DFT results

Formula & Space group & Case & Theory & Remark & Result \\
\hline
tetragonal BaPtIrGe2 & I-4m2 & - & HSE06 & - & near-Fermi-level density of states (DOS, window half-width ≈ 0.4 eV) 0.330 states/eV per atom \\
hexagonal Nb4WC2N3 & P-6m2 & neutral point defect V_W, vs. pure elements, 40 atoms/cell & TM & doubtful: it includes the strain energy of another functional's geometry & energy of formation 3.35 eV \\
rhombohedral ordered ZnS0.125Se0.875 & R3m & neutral point defect V_Se (site 5 of 7), 48 atoms per supercell & PBEsol & - & calculated largest gap near EF 1.331 eV; calculated energy gap between occupied and unoccupied states 1.331 eV \\
Sc5SeS5 & C2/m & - & HSE06 & - & near-Fermi-level density of states (DOS, window half-width ≈ 0.4 eV) 0.303 states/eV per atom \\
tetragonal PtPdSi & P4/nmm & neutral point defect V_Pd, 24 atoms per supercell & MGGAC & - & near-Fermi-level density of states (DOS, window half-width ≈ 0.4 eV) 0.212 states/eV per atom \\
(11-20) hexagonal LuScO3 surface & P63/mmc & 5.3 Å slab & TM & doubtful: it includes the strain energy of another functional's geometry & specific surface energy 1.61 J m⁻² \\
IrCu2 & P-3m1 & Pd substituting for Cu, 1 in 18 & PBEsol & - & substitution energy E_sub -0.10 eV \\
Pt4NiCu5 & - & (100) surface slab, ca. 13 Å thick, in the ordered crystal's own setting, outermost Cu sites occupied by Co & HSE06 & - & net magnetization 0.45 μ_B/atom \\